DFT results

lead magnesium zinc fluoride (PbMgZnF$_6$) (P$\bar{3}$1c, no. 163) | r²SCAN shifted to the HSE06 gap | onset of direct absorption at 1 per μm 6.46 eV | computed onset above band gap 0.31 eV | onset of direct absorption at 10 per μm 6.62 eV | direct absorption at 589 nm 0.00 per μm | efficiency of an ideal solar cell 0.5 μm thick by direct absorption 0.0 %
Na2Tm2US6 (C2/m) | r²SCAN shifted to the HSE06 gap (remark: 4f levels left out) | onset of direct absorption at 1 per μm 2.89 eV | computed onset above band gap 0.09 eV | onset of direct absorption at 10 per μm 4.57 eV | direct absorption at 589 nm 0.00 per μm | efficiency of an ideal solar cell 0.5 μm thick by direct absorption 3.2 %
strontium nickel titanium oxide (SrNi$_2$Ti$_2$O$_7$) (Fmm2, no. 42) | r²SCAN+U shifted to the HSE06 gap | onset of direct absorption at 1 per μm 4.20 eV | computed onset above band gap 0.32 eV | onset of direct absorption at 10 per μm 4.64 eV | direct absorption at 589 nm 0.00 per μm | efficiency of an ideal solar cell 0.5 μm thick by direct absorption 0.0 %
NaZnPO$_4$ (P2$_1$/c, no. 14) | r²SCAN shifted to the HSE06 gap | onset of direct absorption at 1 per μm 6.63 eV | computed onset above band gap 0.76 eV | onset of direct absorption at 10 per μm 7.47 eV | direct absorption at 589 nm 0.00 per μm | efficiency of an ideal solar cell 0.5 μm thick by direct absorption 0.0 %
KLiNpCl6 (P-31c) | r²SCAN+rVV10 shifted to the HSE06 gap | onset of direct absorption at 1 per μm 3.71 eV | computed onset above band gap 0.02 eV | onset of direct absorption at 10 per μm 4.92 eV | direct absorption at 589 nm 0.00 per μm | efficiency of an ideal solar cell 0.5 μm thick by direct absorption 0.4 %
Li2CdZnF6 (R3) | r²SCAN shifted to the HSE06 gap | onset of direct absorption at 1 per μm 7.11 eV | computed onset above band gap 0.77 eV | onset of direct absorption at 10 per μm 7.67 eV | direct absorption at 589 nm 0.00 per μm | efficiency of an ideal solar cell 0.5 μm thick by direct absorption 0.0 %
magnesium zinc sulfide (MgZnS$_2$) (P$\bar{4}$m2, no. 115) | r²SCAN shifted to the HSE06 gap | onset of direct absorption at 1 per μm 3.83 eV | computed onset above band gap 0.02 eV | onset of direct absorption at 10 per μm 4.84 eV | direct absorption at 589 nm 0.00 per μm | efficiency of an ideal solar cell 0.5 μm thick by direct absorption 0.2 %
KTlSb$_2$O$_4$ (C2, no. 5) | r²SCAN shifted to the HSE06 gap | onset of direct absorption at 1 per μm 3.25 eV | computed onset above band gap 0.54 eV | onset of direct absorption at 10 per μm 3.88 eV | direct absorption at 589 nm 0.00 per μm | efficiency of an ideal solar cell 0.5 μm thick by direct absorption 2.2 %
manganese gallium chromium oxide (Mn$_2$GaCr$_3$O$_8$) (R$\bar{3}$m, no. 166) | r²SCAN+U shifted to the HSE06 gap | onset of direct absorption at 1 per μm 4.17 eV | computed onset above band gap 0.30 eV | onset of direct absorption at 10 per μm 4.70 eV | direct absorption at 589 nm 0.00 per μm | efficiency of an ideal solar cell 0.5 μm thick by direct absorption 0.0 %
RbLi2AgBr4 (I-42m) | r²SCAN+rVV10 shifted to the HSE06 gap | onset of direct absorption at 1 per μm 4.48 eV | computed onset above band gap 0.06 eV | onset of direct absorption at 10 per μm 5.54 eV | direct absorption at 589 nm 0.00 per μm | efficiency of an ideal solar cell 0.5 μm thick by direct absorption 0.0 %
cesium lanthanum samarium sulfide (Cs$_3$La$_2$SmS$_6$) (C2/m, no. 12) | r²SCAN+rVV10 shifted to the HSE06 gap (remark: 4f levels left out) | onset of direct absorption at 1 per μm 3.48 eV | computed onset above band gap 0.26 eV | onset of direct absorption at 10 per μm 3.67 eV | direct absorption at 589 nm 0.00 per μm | efficiency of an ideal solar cell 0.5 μm thick by direct absorption 1.3 %
PbS2O3 (Pbca) | r²SCAN shifted to the HSE06 gap+SOC | onset of direct absorption at 1 per μm 4.13 eV | computed onset above band gap 0.01 eV | onset of direct absorption at 10 per μm 4.32 eV | direct absorption at 589 nm 0.00 per μm | efficiency of an ideal solar cell 0.5 μm thick by direct absorption 0.0 %